First-principles data

[HSE06 (partly with r²SCAN force constants) + T-matrix and Boltzmann transport] beta-silicon carbide, Na_Si, uncharged, 3 unpaired e⁻ (remark: the same calculation in r2SCAN missed its lab check; leaves out scattering by the defect's spin or reorientation; may not be converged in the phonon mesh; the change in the bonds probably reaches beyond the atoms calculated; rough, as it's largely extrapolated to long waves; from a small supercell, whose images affect the defect strongly): phonon heat conductivity for 1 × 10²¹ defects per cubic centimeter at room temperature = 84.2 W/m-K
[r²SCAN + T-matrix and Boltzmann transport] aluminum nitride, B_N, charge state +4, off-site B (interstitial–vacancy-like), free-carrier scattering neglected, defect concentration 1×10²⁰ cm⁻³, directionally averaged (remark: this method missed its lab check on dopants that give free carriers; the defect's scattering is probably a little low): phonon thermal conductivity at room temperature with defect-induced force-constant changes but no mass difference = 110 W/m-K
[r²SCAN + T-matrix and Boltzmann transport] α-alumina, Li_Al, defect charge -2, conc. 1E20 cm-3, w/o free-carrier scattering, directional avg. (remark: this method missed its lab check on dopants that give free carriers): lattice thermal conductivity at room temperature with defect scattering from the mass difference only = 38.3 W/m-K